First-principles data

- a-Ge50Se50: r2SCAN with HSE06's shift (remark: a learned potential made the glass) refractive index at 1550 nm 3.553
- amorphous 15HfO2-9TiO2-76TeO2 (mol%): r2SCAN (remark: a learned potential made the glass) static dielectric constant 25.1
- amorphous 63.7SiO2-26.4ZrO2-9.9Al2O3 (mol%): r2SCAN+rVV10 (remark: a learned potential made the glass) density 3.035 g/cm³, Young's modulus 77.2 GPa, mean coordination of the cations 4.41, mean bond length 1.789 Å, formation energy -3.12 eV/atom
- amorphous Si40H36N19O5 at 2.348 g/cm³: r2SCAN+rVV10 (remark: a learned potential made the glass) Young's modulus 103 GPa, mean bond length 1.922 Å, formation energy -0.468 eV/atom, pressure 5.6 GPa
- amorphous Zn55In29Hf8Mg8 oxide: r2SCAN+rVV10 (remark: a learned potential made the glass) density 6.272 g/cm³, Young's modulus 103 GPa, mean coordination of the cations 4.79, mean bond length 2.059 Å, formation energy -1.92 eV/atom
- amorphous 52.9SiO2-25.7Al2O3-21.3Y2O3 (mol%): r2SCAN with HSE06's shift (remark: a learned potential made the glass) calculated Tauc gap 6.30 eV, refractive index at 633 nm 1.701
- a-Al0.73Hf0.27O0.702N0.622: r2SCAN+rVV10 (remark: a learned potential made the glass) density 5.440 g/cm³, Young's modulus 171 GPa, mean coordination of the cations 4.65, mean bond length 1.947 Å, formation energy -2.39 eV/atom
- a-Si45C22N11H22 (2.372 g/cc): r2SCAN with HSE06's shift (remark: a learned potential made the glass; this method failed a lab check: refractive index) refractive index at 633 nm 2.603
- amorphous Si85P9Ba6 oxide: r2SCAN with HSE06's shift (remark: a learned potential made the glass) calculated Tauc gap 7.21 eV, refractive index at 633 nm 1.477
- amorphous Sb16Te58S26: r2SCAN with HSE06's shift (remark: a learned potential made the glass) refractive index at 1550 nm 4.346
- Zr39Si27Ti21Ta13 metallic glass: r2SCAN (remark: a learned potential made the glass) density 6.836 g/cm³, mean coordination 12.0, mean bond length 2.982 Å, formation energy -0.377 eV/atom
- a-Si29In17Se54: r2SCAN with HSE06's shift (remark: a learned potential made the glass; this method failed a lab check: Tauc gap, between like materials) calculated Tauc gap 1.22 eV
- amorphous Zr71Al29 oxide: r2SCAN (remark: a learned potential made the glass) static dielectric constant 19.9
- amorphous Al41Si24La23Ca12 oxynitride with 17% N: r2SCAN (remark: a learned potential made the glass) static dielectric constant 12.3
- amorphous Hf52Ta27La21 oxide: r2SCAN+rVV10 (remark: a learned potential made the glass) density 8.231 g/cm³, Young's modulus 113 GPa, mean coordination of the cations 6.39, mean bond length 2.166 Å, formation energy -3.55 eV/atom
- amorphous Hf42Al29Zr20La9 oxide: r2SCAN+rVV10 (remark: a learned potential made the glass) density 6.842 g/cm³, Young's modulus 140 GPa, mean coordination of the cations 5.97, mean bond length 2.091 Å, formation energy -3.59 eV/atom
- a-As33Ge27Te40: r2SCAN (remark: a learned potential made the glass) static dielectric constant 21.2
- a-Ge21Sb11Se68: r2SCAN (remark: a learned potential made the glass) static dielectric constant 10.4
- amorphous Si73Al27 oxynitride with 72% N: r2SCAN+rVV10 (remark: a learned potential made the glass) density 3.007 g/cm³, Young's modulus 207 GPa, mean coordination of the cations 4.07, mean bond length 1.761 Å, formation energy -1.60 eV/atom
- a-Ge32As18Te28Se22: r2SCAN+rVV10 (remark: a learned potential made the glass) density 5.020 g/cm³, Young's modulus 24.3 GPa, mean coordination 2.81, mean bond length 2.538 Å, formation energy -0.0135 eV/atom
- a-Al0.64Si0.25B0.11O0.829N0.53: r2SCAN with HSE06's shift (remark: a learned potential made the glass) calculated Tauc gap 5.00 eV, refractive index at 633 nm 1.784
- a-Sb38Ge26S36: r2SCAN+rVV10 (remark: a learned potential made the glass) density 4.670 g/cm³, Young's modulus 33.5 GPa, mean coordination 2.95, mean bond length 2.556 Å, formation energy -0.0701 eV/atom
- a-Hf0.93La0.07O1.087N0.585: r2SCAN (remark: a learned potential made the glass) static dielectric constant 23.4
- amorphous Hf41Zr35Si24 oxide: r2SCAN with HSE06's shift (remark: a learned potential made the glass) calculated Tauc gap 5.41 eV, refractive index at 633 nm 1.992
- a-Ge41Te50Se9: r2SCAN+rVV10 (remark: a learned potential made the glass) density 5.338 g/cm³, Young's modulus 25.5 GPa, mean coordination 2.83, mean bond length 2.654 Å, formation energy 0.0212 eV/atom
- amorphous Ge26As15Se59: r2SCAN+rVV10 (remark: a learned potential made the glass) density 4.295 g/cm³, Young's modulus 17.3 GPa, mean coordination 2.66, mean bond length 2.401 Å, formation energy -0.144 eV/atom
- amorphous Ge47As16Se37: r2SCAN with HSE06's shift (remark: a learned potential made the glass; this method failed a lab check: Tauc gap, between like materials) calculated Tauc gap 0.697 eV
- amorphous 59.5Al2O3-20.7Y2O3-19.8SiO2 (mol%): a learned potential density 3.465 g/cm³, number density 80.50 atoms/nm³, mean coordination of the cations 4.844
- amorphous 62SiO2-38SrO (mol%): r2SCAN with HSE06's shift (remark: a learned potential made the glass) calculated Tauc gap 6.08 eV, refractive index at 633 nm 1.610
- amorphous In52Ga39Al9 oxide: r2SCAN with HSE06's shift (remark: a learned potential made the glass) refractive index at 633 nm 1.995
- a-SiO1.263N0.491: HSE06 (remark: a learned potential made the glass) calculated gap with tail states 4.52 eV
- a-Ge34S33Te33: r2SCAN with HSE06's shift (remark: a learned potential made the glass) refractive index at 1550 nm 3.051